Computed values

* Ta2ReS4Se2 in P3m1, no. 156: r2SCAN+D3(BJ) (remark: doubtful: the run may have ended in a false, metastable or unconverged electronic or spin state) density of states within about 0.2 eV of the Fermi level 0.643 states/eV per atom, spin polarisation near the Fermi level 16.16 %, largest spin moment on one atom 0.601 μB
* Ti2Fe2Ir2SnAl in P-4m2, -3% uniaxial strain along [110]: DFT (r2SCAN) (remark: doubtful) energy relative to the unstrained cell 7.616 meV/atom
* LiGe2P3 in Imm2, no. 44: DFT (r2SCAN) volume 20.4 Å³/atom
* Ge2HfSiO8 in Pmmm, no. 47: hybrid DFT (HSE06) calculated smallest direct gap 3.550 eV
* Lu3IrO in R-3c: DFT-PBEsol volume 18.2 Å³/atom
* MoAl5 in P321, no. 150: DFT (r2SCAN) density of states within about 0.4 eV of the Fermi level 0.222 states/eV per atom
* CuPN2 in I-42d, no. 122, biaxial ε∥ = -0.8%, (100) plane: DFT-PBEsol calculated smallest direct gap 1.976 eV
* Ba4As2S in Fd-3m, no. 227: DFT-PBEsol (remark: without LO-TO splitting) highest zone-center phonon 167 cm-1
* CrRh2 in I4/mmm, no. 139: DFT (r2SCAN) formation energy 0.01 eV/atom
* WTaMoRu5 in Cm, no. 8: PET-OMat-S (machine-learned potential) formation energy -0.08 eV/atom
* Sr3Al3Si2VO14 in P321, no. 150: DFT (r2SCAN) (remark: doubtful) electron effective mass 2.71 m_e
* CoNi3Cu2 in P3m1, no. 156: EAM (force field) (remark: without LO-TO splitting) highest zone-center phonon 311 cm-1